Relaxed structures from a DFT study of the aqueous cleavage of the Ge-O bond of Ge(OH)F2-OSiH3 (a cluster model of SiGe's oxide) by HCl; 3 further explicit waters, its parts already together

They can include metastable forms and fragments. Learned potentials proposed many of the starting structures.

The reactants' complex (1 Cl, 2 F, 1 Ge, 11 H, 5 O and 1 Si atoms, singlet), relaxed in B3LYP-D4 in a continuum of water:
21
pbc="F F F"
O 0.476 -2.268 0.01
Ge 1.088 -1.188 -1.195
F 0.02 -1.017 -2.561
F 2.551 -1.873 -1.853
O 1.505 0.428 -0.649
Si 2.838 1.431 -0.89
Cl -2.485 -2.282 0.686
O -2.484 0.483 -0.755
O -0.964 -0.337 2.628
O -0.649 1.347 0.76
H -0.514 -2.231 0.169
H 3.087 1.565 -2.342
H 2.459 2.724 -0.286
H 4.015 0.845 -0.214
H -1.515 -1.013 2.161
H -3.336 0.936 -0.651
H -2.612 -0.418 -0.366
H -1.513 -0.013 3.36
H -0.743 0.708 1.575
H -1.419 1.07 0.114
H 0.194 1.102 0.298

The products' complex (1 Cl, 2 F, 1 Ge, 11 H, 5 O and 1 Si atoms, singlet), relaxed in B3LYP-D4 in a continuum of water:
21
pbc="F F F"
O -1.642 1.483 0.986
Ge -1.886 -0.251 1.405
F -0.044 -0.393 1.61
F -3.707 -0.116 1.151
O 1.895 -0.919 -0.1
Si 3.362 -0.127 -0.109
Cl -2.165 -0.866 3.489
O -1.772 -1.514 0.112
O -0.515 1.693 -1.521
O -0.111 -0.796 -1.754
H -2.504 1.925 0.903
H 3.162 1.342 -0.185
H 4.13 -0.455 1.115
H 4.069 -0.611 -1.314
H 0.32 2.187 -1.483
H -0.88 1.717 -0.602
H -2.659 -1.732 -0.222
H -0.803 -1.156 -1.098
H 1.247 -0.729 0.624
H -0.261 0.238 -1.74
H 0.765 -0.92 -1.267

An intermediate (1 Cl, 2 F, 1 Ge, 11 H, 5 O and 1 Si atoms, singlet), relaxed in B3LYP-D4 in a continuum of water:
21
pbc="F F F"
O 0.356 1.866 0.334
Ge -0.946 0.774 0.952
F -0.319 0.991 2.676
F -1.536 0.59 -0.787
O -0.64 -0.996 1.031
Si -0.51 -1.964 2.38
Cl -2.915 1.532 1.549
O -0.412 1.1 -3.209
O 1.207 -1.607 -1.009
O 1.627 0.816 -1.681
H 1.242 1.296 -0.874
H 0.798 -1.782 3.051
H -1.611 -1.687 3.331
H -0.613 -3.356 1.883
H 0.898 2.193 1.071
H -1.003 0.993 -2.432
H -0.576 1.997 -3.54
H 0.535 -1.482 -0.3
H 1.954 -2.057 -0.583
H 1.547 -0.186 -1.436
H 0.917 0.97 -2.406

An intermediate (1 Cl, 2 F, 1 Ge, 11 H, 5 O and 1 Si atoms, singlet), relaxed in B3LYP-D4 in a continuum of water:
21
pbc="F F F"
O 1.215 1.711 0.064
Ge 0.542 0.65 -1.48
F 0.137 2.259 -2.227
F -0.239 -0.246 -2.856
O 0.745 -0.816 -0.432
Si 0.592 -2.414 -0.777
Cl 2.598 0.61 -2.42
O -1.324 0.832 -0.691
O -1.781 -0.326 1.655
O 0.544 0.94 2.407
H 1.006 2.658 -0.001
H 1.417 -2.814 -1.946
H 1.06 -3.16 0.418
H -0.821 -2.787 -1.045
H -1.805 -1.297 1.627
H -1.645 1.748 -0.631
H -1.499 0.389 0.192
H -2.606 -0.061 2.093
H 1.193 0.318 2.773
H -0.279 0.415 2.27
H 0.95 1.391 1.008

The products' complex (1 Cl, 2 F, 1 Ge, 11 H, 5 O and 1 Si atoms, singlet), relaxed in B3LYP-D4 in a continuum of water:
21
pbc="F F F"
O -1.571 0.127 -0.416
Ge -0.391 -1.17 -1.276
F 0.754 -2.371 -2.024
F -0.105 -1.897 0.318
O 1.986 1.412 0.235
Si 3.226 0.564 0.946
Cl -2.086 -1.929 -2.416
O 0.608 0.223 -1.794
O -3.669 -0.846 0.789
O -0.509 1.737 1.294
H -2.383 -0.271 0.04
H 2.744 -0.732 1.485
H 3.724 1.417 2.048
H 4.312 0.304 -0.032
H -3.525 -1.752 1.106
H 1.307 -0.08 -2.4
H 1.532 1.004 -0.545
H 0.442 1.753 1.028
H -4.428 -0.913 0.187
H -1.14 0.773 0.254
H -0.828 2.645 1.174

An intermediate (1 Cl, 2 F, 1 Ge, 11 H, 5 O and 1 Si atoms, singlet), relaxed in B3LYP-D4 in a continuum of water:
21
pbc="F F F"
O -0.156 1.333 1.665
Ge 1.321 0.433 1.11
F 2.613 -0.474 0.195
F 2.555 1.601 1.739
O 0.122 -0.911 0.148
Si 0.614 -2.229 -0.798
Cl 1.476 -0.959 2.9
O 1.178 1.556 -0.531
O -2.387 -0.238 -0.002
O -1.153 1.677 -1.609
H -2.793 0.044 0.834
H 1.303 -1.754 -2.014
H 1.475 -3.11 0.011
H -0.648 -2.914 -1.159
H -2.986 -0.906 -0.374
H 1.807 1.291 -1.223
H 0.249 1.611 -0.965
H -1.547 2.558 -1.517
H -0.862 -0.674 0.152
H -0.456 0.988 2.52
H -1.725 1.076 -1.081

An intermediate (1 Cl, 2 F, 1 Ge, 11 H, 5 O and 1 Si atoms, singlet), relaxed in B3LYP-D4 in a continuum of water:
21
pbc="F F F"
O 1.339 1.244 -0.497
Ge -0.331 1.664 -0.893
F 0.121 3.322 -1.448
F -1.04 1.307 -2.483
O -0.94 -0.219 -0.486
Si -1.727 -1.322 -1.502
Cl -1.705 2.405 0.622
O -0.058 -1.013 1.729
O 1.525 1.075 2.355
O 2.039 -1.357 -0.258
H 1.526 0.265 -0.465
H -3.032 -0.761 -1.903
H -0.879 -1.609 -2.676
H -1.904 -2.535 -0.673
H -0.623 -0.559 0.454
H 0.465 -0.252 2.104
H -0.719 -1.258 2.395
H 1.575 1.347 1.414
H 1.108 1.823 2.81
H 1.84 -1.909 -1.03
H 1.419 -1.657 0.431
